PBE predicts that MgHf2N3I (space group No. 123) has a computed bandgap of 0.00 eV.